First-principles data

1. GeSiO4 [Cmmm]: LDA formation energy -2.53 eV per atom
2. InAl2NP2 [I-4m2]: PET-OMAD-S (machine-learned potential) formation energy -0.47 eV per atom
3. Ga3PAs2 [Cm]: revPBE formation energy -0.37 eV per atom
4. Nd2CoSiGe [C2/m]: PBE formation energy -0.69 eV per atom
5. Pb2ZrRuO6 [Fm-3m]: SCAN (remark: doubtful: it includes the strain energy of another functional's geometry) formation energy -1.93 eV per atom
6. In3AlSb4 [Pmmm]: LDA formation energy 0.10 eV per atom
7. Cs6O2BrI [P4/mmm]: PBE formation energy -1.27 eV per atom
8. Pb2ZrTiO6 [Pmm2], relaxed from a Pmm2 structure: SevenNet-0 (machine-learned potential) formation energy -2.40 eV per atom
9. Fe2Ni [Cmmm]: SevenNet-l3i5 (machine-learned potential) formation energy -0.05 eV per atom
10. B2 CoFe [Pm-3m]: RPBE formation energy -0.09 eV per atom
11. BaSrZr2O6 [Cmmm]: revPBE (remark: doubtful: it includes the strain energy of another functional's geometry) formation energy -3.11 eV per atom
12. Cd2GeSiO6 [R3]: PBE formation energy -1.70 eV per atom
13. YGaAl2N4 [P-42m]: SevenNet-0+D3(BJ) (machine-learned potential) formation energy -1.14 eV per atom
14. Ta2TiSi6 [C222]: optB88-vdW (remark: doubtful: it includes the strain energy of another functional's geometry) formation energy -0.40 eV per atom
15. YIn2GaN4 [Pmm2]: MACE-MPA-0 (machine-learned potential) formation energy -0.26 eV per atom
16. TlNiO2 [P6_3/mmc]: PBE+U formation energy -0.79 eV per atom
17. SnZn5S6 [P3m1]: revPBE formation energy -0.63 eV per atom
18. LuGe2TaO6 [Fm-3m]: MACE-MPA-0 (machine-learned potential) formation energy -2.11 eV per atom
19. Ge3Sn [P-6m2]: r²SCAN formation energy 0.07 eV per atom
20. GeSi5C5Sn [R3]: PBEsol formation energy 0.13 eV per atom
21. ZrHf2NbN4 [Cmmm]: PET-MAD-S 1.6 (machine-learned potential) formation energy -1.74 eV per atom
22. Sn3Ge3N8 [R-3m]: PBE formation energy 0.27 eV per atom
23. spinel CoFe2O4 [Fd-3m]: PBEsol (remark: doubtful) formation energy -1.18 eV per atom; vs measured: formation enthalpy = -1089 kJ/mol (298 K)
24. Sc5In2N7 [C2/m]: SevenNet-0 (machine-learned potential) formation energy -1.32 eV per atom
25. AgInSeS [I2_12_12_1]: PBEsol formation energy -0.40 eV per atom
26. alpha-BeO: r²SCAN (remark: doubtful: it includes the strain energy of another functional's geometry) formation energy -2.93 eV per atom; vs measured: formation enthalpy = -598.7 kJ/mol (bromellite, 298 K)
27. CuFeRh2F12 [P-1]: AM05 (remark: doubtful: it includes the strain energy of another functional's geometry) formation energy -1.66 eV per atom
28. Cd2SO [P4/mmm]: PBE (remark: doubtful: it includes the strain energy of another functional's geometry) formation energy -0.58 eV per atom
29. ZrGeSi2O8 [Cmm2]: RPBE formation energy -2.18 eV per atom
30. PdNi6AgIn4 [Pmm2]: PET-OMat-S (machine-learned potential) formation energy -0.03 eV per atom
31. AgScSe2 [I41/amd]: PBE formation energy -1.03 eV per atom
32. CdHgSe2 [P3m1]: LDA (remark: doubtful: it includes the strain energy of another functional's geometry) formation energy -0.34 eV per atom